HfSn2 (space group Cmcm) by r²SCAN => formation energy -0.2 eV/atom